| crystal | symmetry | method | remark | result |
|---|---|---|---|---|
| BaCu2Zn | R-3m | r²SCAN | - | mean Bader basin volume (Ba) 30.6 Å³; mean Bader basin volume (Cu) 19.4 Å³; mean Bader basin volume (Zn) 19.8 Å³ |
| CaMg2Ga | P4/nmm | r²SCAN | - | mean Bader basin volume (Ca) 16.1 Å³; mean Bader basin volume (Mg) 18.2 Å³; mean Bader basin volume (Ga) 46.4 Å³ |
| Sc3Cu2Zn9 | Immm | r²SCAN | - | mean Bader basin volume (Sc) 11.8 Å³; mean Bader basin volume (Cu) 14.9 Å³; mean Bader basin volume (Zn) 17.0 Å³ |
| CsRb2IrCl6 | Pmmn | r²SCAN+rVV10 | - | mean Bader basin volume (Cs) 37.2 Å³; mean Bader basin volume (Rb) 27.8 Å³; mean Bader basin volume (Ir) 14.8 Å³; mean Bader basin volume (Cl) 30.5 Å³ |
| La4Au3In | Pmm2 | r²SCAN | - | mean Bader basin volume (La) 24.9 Å³; mean Bader basin volume (Au) 32.8 Å³; mean Bader basin volume (In) 33.2 Å³ |
| C16H12CoN6S2 | C2/c | r²SCAN+rVV10 | - | mean Bader basin volume (Co) 9.2 Å³; mean Bader basin volume (C) 10.4 Å³; mean Bader basin volume (N) 16.8 Å³; mean Bader basin volume (H) 5.5 Å³; mean Bader basin volume (S) 30.5 Å³ |
| Sr2SnO4 | Pbam | r²SCAN | - | mean Bader basin volume (Sr) 16.4 Å³; mean Bader basin volume (Sn) 10.9 Å³; mean Bader basin volume (O) 15.0 Å³ |
| Sc3Zr3MnAs2 | P-62m | r²SCAN | - | mean Bader basin volume (Sc) 12.9 Å³; mean Bader basin volume (Zr) 19.5 Å³; mean Bader basin volume (Mn) 26.4 Å³; mean Bader basin volume (As) 29.9 Å³ |
| NaMgIrH6 | P-43m | r²SCAN | - | mean Bader basin volume (Na) 8.5 Å³; mean Bader basin volume (Mg) 5.9 Å³; mean Bader basin volume (Ir) 20.4 Å³; mean Bader basin volume (H) 7.8 Å³ |
| CuSc2NpO8 | C2/m | r²SCAN+U | Its Cu is formally divalent, but has no moment here. Opposed spins weren't tried, and may lie lower and have a far wider gap, so this state and its values may be false | mean Bader basin volume (Cu) 9.3 Å³; mean Bader basin volume (Sc) 8.7 Å³; mean Bader basin volume (Np) 13.1 Å³; mean Bader basin volume (O) 13.4 Å³ |
| orthorhombic perovskite LaMnO3 | - | r²SCAN+U | - | mean Bader basin volume (La) 17.5 Å³; mean Bader basin volume (Mn) 7.5 Å³; mean Bader basin volume (O) 11.9 Å³ |
| Eu2AlSbO7 | Imma | r²SCAN | - | mean Bader basin volume (Eu) 14.6 Å³; mean Bader basin volume (Al) 3.4 Å³; mean Bader basin volume (Sb) 8.9 Å³; mean Bader basin volume (O) 13.1 Å³ |
| Ba3RhPd | P2_1/m | r²SCAN | - | mean Bader basin volume (Ba) 32.5 Å³; mean Bader basin volume (Rh) 30.4 Å³; mean Bader basin volume (Pd) 43.7 Å³ |
| NaSrTmCl6 | P-31c | r²SCAN+rVV10 | - | mean Bader basin volume (Na) 9.8 Å³; mean Bader basin volume (Sr) 18.9 Å³; mean Bader basin volume (Tm) 13.7 Å³; mean Bader basin volume (Cl) 34.5 Å³ |
| Ti4C2PS | P-6m2 | r²SCAN | - | mean Bader basin volume (Ti) 8.7 Å³; mean Bader basin volume (C) 13.6 Å³; mean Bader basin volume (P) 19.5 Å³; mean Bader basin volume (S) 19.0 Å³ |
| Ca2AlTaO6 | P21/c | r²SCAN | - | mean Bader basin volume (Ca) 11.2 Å³; mean Bader basin volume (Al) 3.2 Å³; mean Bader basin volume (Ta) 8.7 Å³; mean Bader basin volume (O) 12.7 Å³ |
| InZr2(PO4)3 | R-3c | r²SCAN | - | mean Bader basin volume (In) 30.5 Å³; mean Bader basin volume (Zr) 10.0 Å³; mean Bader basin volume (P) 2.8 Å³; mean Bader basin volume (O) 16.9 Å³ |
| Nd2Ni12P7 | P-6 | r²SCAN | - | mean Bader basin volume (Nd) 16.7 Å³; mean Bader basin volume (Ni) 10.7 Å³; mean Bader basin volume (P) 14.6 Å³ |
| CrVS4 | C2 | r²SCAN+rVV10 | - | mean Bader basin volume (Cr) 9.0 Å³; mean Bader basin volume (V) 8.6 Å³; mean Bader basin volume (S) 23.4 Å³ |
| YMgGa | P-62m | r²SCAN | - | mean Bader basin volume (Y) 18.2 Å³; mean Bader basin volume (Mg) 8.0 Å³; mean Bader basin volume (Ga) 41.2 Å³ |
| CaInGe | C2/m | r²SCAN | - | mean Bader basin volume (Ca) 15.1 Å³; mean Bader basin volume (In) 28.1 Å³; mean Bader basin volume (Ge) 30.3 Å³ |
| LaPd2Ag3 | P6/mmm | r²SCAN | - | mean Bader basin volume (La) 22.8 Å³; mean Bader basin volume (Pd) 19.3 Å³; mean Bader basin volume (Ag) 19.2 Å³ |
| In8Ga6Sn | R-3 | r²SCAN | - | mean Bader basin volume (In) 25.4 Å³; mean Bader basin volume (Ga) 21.1 Å³; mean Bader basin volume (Sn) 28.4 Å³ |
| YMgZr2Ir4 | R-3m | r²SCAN | - | mean Bader basin volume (Y) 12.6 Å³; mean Bader basin volume (Mg) 5.2 Å³; mean Bader basin volume (Zr) 12.6 Å³; mean Bader basin volume (Ir) 24.6 Å³ |
| PbNiSi2O6 | C2/c | r²SCAN+U | - | mean Bader basin volume (Pb) 19.4 Å³; mean Bader basin volume (Ni) 9.0 Å³; mean Bader basin volume (Si) 2.8 Å³; mean Bader basin volume (O) 13.9 Å³ |
| PtS2 | Pnma | r²SCAN | - | mean Bader basin volume (Pt) 16.0 Å³; mean Bader basin volume (S) 20.0 Å³ |
| SrRh2Zn3 | P6/mmm | r²SCAN | - | mean Bader basin volume (Sr) 18.6 Å³; mean Bader basin volume (Rh) 20.4 Å³; mean Bader basin volume (Zn) 15.8 Å³ |
| W3Al | Pm-3n | r²SCAN | - | mean Bader basin volume (W) 18.4 Å³; mean Bader basin volume (Al) 6.2 Å³ |
| KSbO3 | Fd-3m | r²SCAN | - | mean Bader basin volume (K) 19.6 Å³; mean Bader basin volume (Sb) 9.0 Å³; mean Bader basin volume (O) 14.3 Å³ |
| LiSn2As3 | Cc | r²SCAN+rVV10 | - | mean Bader basin volume (Li) 3.6 Å³; mean Bader basin volume (Sn) 25.2 Å³; mean Bader basin volume (As) 34.8 Å³ |
| Ni2Pt2Cu3 | C2/m | r²SCAN | - | mean Bader basin volume (Ni) 10.5 Å³; mean Bader basin volume (Pt) 17.1 Å³; mean Bader basin volume (Cu) 10.6 Å³ |
| YIn2GaBr6 | R3 | r²SCAN+rVV10 | - | mean Bader basin volume (Y) 14.8 Å³; mean Bader basin volume (In) 34.1 Å³; mean Bader basin volume (Ga) 24.1 Å³; mean Bader basin volume (Br) 39.2 Å³ |